{"formula": "CeCuIn", "sg": "P-62m", "xc": "r2SCAN", "dNN(Cu–In) [angstrom]": 2.81, "dNN(Ce–Cu) [angstrom]": 3.09}
{"formula": "Sc₂HfCo₃", "sg": "P4/mmm", "xc": "r2SCAN", "dNN(Hf–Co) [angstrom]": 2.69, "dNN(Sc–Co) [angstrom]": 2.72}
{"formula": "LaMg₂Si₂", "sg": "I4/mmm", "xc": "r2SCAN", "Si–Si nearest-neighbor distance [angstrom]": 2.42, "dNN(Mg–Si) [angstrom]": 2.73, "dNN(La–Si) [angstrom]": 3.30}
{"formula": "CaAg₂Ga₆", "sg": "Immm", "xc": "r2SCAN", "Ga–Ga nearest-neighbor distance [angstrom]": 2.51, "dNN(Ag–Ga) [angstrom]": 2.64, "dNN(Ca–Ga) [angstrom]": 3.14}
{"formula": "RbAgPtBr₆", "sg": "P312", "xc": "r²SCAN+rVV10", "dNN(Pt–Br) [angstrom]": 2.48, "dNN(Ag–Br) [angstrom]": 2.84, "dNN(Rb–Br) [angstrom]": 3.36}
{"formula": "ordered Hf₀.₅Ti₀.₅Rh", "sg": "P4/mmm", "xc": "r2SCAN", "dNN(Hf–Rh) [angstrom]": 2.76, "dNN(Ti–Rh) [angstrom]": 2.76}
{"formula": "CaEuZn₂Ge₂", "sg": "P-3m1", "xc": "r2SCAN", "dNN(Zn–Ge) [angstrom]": 2.47, "dNN(Ca–Ge) [angstrom]": 3.23, "dNN(Eu–Zn) [angstrom]": 3.26}
{"formula": "KYb(C2O4)2·4H2O", "sg": "C2/c", "xc": "r²SCAN+rVV10", "dNN(H–O) [angstrom]": 0.97, "dNN(C–O) [angstrom]": 1.25, "dNN(Yb–O) [angstrom]": 2.30, "dNN(K–O) [angstrom]": 2.75}
{"formula": "CoV₃Sb₂(PO₄)₆", "sg": "P1", "xc": "r²SCAN+U", "dNN(P–O) [angstrom]": 1.49, "dNN(V–O) [angstrom]": 1.79, "dNN(Co–O) [angstrom]": 1.96, "dNN(Sb–O) [angstrom]": 2.03}
{"formula": "Tl₃Mn₂UTe₆", "sg": "C2/m", "xc": "r²SCAN+rVV10", "dNN(Mn–Te) [angstrom]": 2.92, "dNN(U–Te) [angstrom]": 3.01, "dNN(Tl–Te) [angstrom]": 3.35}
{"formula": "Zr₃V₂Ga₃", "sg": "P6₃/mcm", "xc": "r2SCAN", "V–V nearest-neighbor distance [angstrom]": 2.66, "dNN(V–Ga) [angstrom]": 2.75, "dNN(Zr–Ga) [angstrom]": 2.76}
{"formula": "Pr2Nb2O7Cl2", "sg": "C2/m", "xc": "r2SCAN", "dNN(Nb–O) [angstrom]": 1.91, "dNN(Pr–O) [angstrom]": 2.45, "dNN(Pr–Cl) [angstrom]": 2.90}
{"formula": "YAmO₄", "sg": "R-3m", "xc": "r2SCAN", "dNN(Am–O) [angstrom]": 2.15, "dNN(Y–O) [angstrom]": 2.36}
{"formula": "AlTaW₂O₈", "sg": "P2/c", "xc": "r²SCAN+U", "dNN(Al–O) [angstrom]": 1.87, "dNN(Ta–O) [angstrom]": 1.94, "dNN(W–O) [angstrom]": 1.99}
{"formula": "Cu₃AmS₃", "sg": "P-31m", "xc": "r2SCAN", "dNN(Cu–S) [angstrom]": 2.32, "dNN(Am–S) [angstrom]": 2.81}
{"formula": "bixbyite ytterbium oxide", "xc": "r2SCAN", "dNN(Yb–O) [angstrom]": 2.20}
{"formula": "Co₂MnGa", "sg": "P4/mmm", "xc": "r2SCAN", "dNN(Co–Ga) [angstrom]": 2.46, "dNN(Co–Mn) [angstrom]": 2.46}
{"formula": "C₁₄H₁₈CdO₁₂S₂", "sg": "P-1", "xc": "r²SCAN+rVV10", "dNN(H–O) [angstrom]": 0.98, "dNN(H–C) [angstrom]": 1.08, "dNN(C–O) [angstrom]": 1.23, "C–C nearest-neighbor distance [angstrom]": 1.38, "dNN(O–S) [angstrom]": 1.51, "dNN(Cd–O) [angstrom]": 2.27}
{"formula": "Y₂ScPd", "sg": "P4/mmm", "xc": "r2SCAN", "dNN(Y–Pd) [angstrom]": 3.02, "dNN(Y–Sc) [angstrom]": 3.47}
{"formula": "Sr₂Pt₃Al₉", "sg": "C2/c", "xc": "r2SCAN", "dNN(Pt–Al) [angstrom]": 2.62, "dNN(Sr–Al) [angstrom]": 3.10}
{"formula": "W₃O₈", "sg": "Cmmm", "xc": "r²SCAN+U", "dNN(W–O) [angstrom]": 1.89}
{"formula": "BaRuZnP", "sg": "P4/nmm", "xc": "r2SCAN", "dNN(Ru–P) [angstrom]": 2.32, "Zn–Zn nearest-neighbor distance [angstrom]": 2.83, "dNN(Ba–P) [angstrom]": 3.34}
{"formula": "IrCuAl₂", "sg": "Cmme", "xc": "r2SCAN", "Al–Al nearest-neighbor distance [angstrom]": 2.54, "dNN(Cu–Al) [angstrom]": 2.54, "Cu–Cu nearest-neighbor distance [angstrom]": 2.54, "dNN(Ir–Al) [angstrom]": 2.56}
{"formula": "Sr₃Fe₂WO₉", "sg": "C2/m", "xc": "r²SCAN+U", "dNN(Fe–O) [angstrom]": 1.91, "dNN(W–O) [angstrom]": 1.91, "dNN(Sr–O) [angstrom]": 2.55}